Calculations on tetragonal BaPd2Sn2 intermetallic (P4/nmm) with PET-MAD-S 1.6 (machine-learned potential) yield a heat of formation of -0.77 eV/atom.

With DFT-HSE06, we obtain for a Ti dopant on a Zr site in rhombohedral Hf4ZrC4N (R3m) (1 in every 4 substituted) a DOS near EF (about ±0.4 eV) of 0.118 states/eV per atom.